Simulation summary

Formula	Symmetry	Case	Functional	Remark	Result
monoclinic HfTe₃ (hafnium tritelluride)	P2₁/m	iodine atom occupying a tellurium lattice site (I_Te) (site 1 of 3), 1-in-24 replacement	rVV10	-	density of states within about 0.4 eV of the Fermi energy 0.336 states/eV per atom
hexagonal Cr₄GeC₂As	P-6m2	-	PET-OMat-S (machine-learned potential)	-	C44 95.39 GPa; Poisson's ratio (Voigt–Reuss–Hill average) 0.308; aggregate compressional wave velocity VP 6.304 km/s; polycrystalline shear wave velocity 3.317 km/s; Debye temperature ΘD from the average sound velocity 492.0 K
tetragonal ScSbTe	I4/mmm	neutral nitrogen interstitial (Nᵢ), 30-atom host supercell, chemical potentials taken from the elemental phases	DFT-PBEsol	doubtful	formation energy E_f 1.38 eV
monoclinic Pb₃Sn₂S₃Se₂	Cm	neutral selenium-site vacancy (V_Se) (next to 6 Pb), 30-atom host supercell, chemical potentials taken from the elemental phases	DFT-PBEsol	-	formation energy E_f 2.04 eV
CuAgV2O6	Immm	-	mBEEF	-	density of states within about 0.4 eV of the Fermi energy 0.356 states/eV per atom
triclinic MgHg₅SeTe₅	P1	phosphorus atom occupying a tellurium lattice site (P_Te) (site 2 of 5), 1-in-15 replacement	r2SCAN+D3(BJ)	-	substitution energy 1.10 eV
cubic RbBaRhF₆	F-43m	chlorine atom occupying a fluorine lattice site (Cl_F), with 4.17% chlorine	DFT-HSE06	-	a 8.455 angstrom; mean dopant–nearest-neighbour distance 2.276 angstrom; relative change in volume per atom 4.004 %
Mg2CdZn3Te6	P1	-	N12-SX	-	calculated largest energy gap near the Fermi level 2.341 eV; calculated E_gap (HOMO-LUMO) 2.341 eV
cubic PdSbF₆	Fm-3m	lead atom occupying an antimony lattice site (Pb_Sb), 1-in-4 replacement	r2SCAN+SOC	doubtful: it includes the strain energy of another functional's geometry	substitution energy 0.11 eV
hexagonal PdAuAg₆	P-6m2	-	DFT-HSE06	-	density of states within about 0.4 eV of the Fermi energy 0.236 states/eV per atom
A15 Mo₃Ir	-	gallium atom occupying an iridium lattice site (Ga_Ir), 1-in-8 replacement	PET-OMat-S (machine-learned potential)	-	substitution energy -0.09 eV
monoclinic CuBSSe	Cc	chlorine atom occupying a sulfur lattice site (Cl_S), 1-in-10 replacement	DFT-r2SCAN	-	total spin moment per cell 1 μ_B; largest on-site spin moment 0.227 μ_B
cubic ordered Ta₀.₃₇₅Nb₀.₆₂₅	Im-3m	-	DFT-HSE06	-	density of states within about 0.4 eV of the Fermi energy 1.149 states/eV per atom; highest phonon frequency at q = 0 for the cell used in the calculation 208.1 1/cm
monoclinic PdAgF₄	P2₁/c	neutral antisite palladium on the silver sublattice (Pd_Ag), 24 atoms per supercell	DFT-r2SCAN	-	mean radial displacement of the defect's first coordination shell (positive outward) -0.108 angstrom; maximum atomic displacement in the host lattice 0.493 angstrom
ZrTi2VN4	R-3m	C substituting for N (next to 3 Ti and 3 Zr), 1 in 16	DFT-PBEsol	-	density of states within about 0.4 eV of the Fermi energy 0.439 states/eV per atom
(100) orthorhombic ordered AgTe₀.₅S₀.₅ surface	Cmc2₁	4.4 Å thick layer	r2SCAN+rVV10	doubtful: it includes the strain energy of another functional's geometry	E_surf 0.40 J/m2
Sc2HfIr2	P-3m1	(11-20) surface, 8.9 Å film	PET-OMAD-S (machine-learned potential)	-	E_surf 1.74 J/m2
Ag3In	P63/mmc	(10-10) surface, 10.2 Å film	DFT-r2SCAN	-	E_surf 0.75 J/m2
tetragonal CaIrP	I4₁md	-	r2SCAN-L	doubtful: it includes the strain energy of another functional's geometry	heat of formation -1.01 eV/atom
BaMgS2	Pnma	(100) surface, 10.7 Å film	HISS+SOC	-	ionization potential (IP) 6.09 eV
orthorhombic BaRh₃Ge₂	Imma	-	HISS	-	density of states within about 0.4 eV of the Fermi energy 0.288 states/eV per atom
cubic ordered Mn₃Al₀.₇₅Ga₀.₂₅	Im-3m	-	DFT-PBEsol	-	net magnetization 1.12 μB per atom
C15 NbCo₂	-	zirconium atom occupying a cobalt lattice site (Zr_Co), with 6.25% zirconium	DFT-r2SCAN	-	a 6.769 angstrom; average distance from the dopant site to its 6 nearest neighbors 2.453 angstrom; relative change in volume per atom 4.299 %
(110) tetragonal NbV₄Mn₅ surface	P4/mmm	4.1 Å thick layer	DFT-r2SCAN	doubtful	E_surf 2.20 J/m2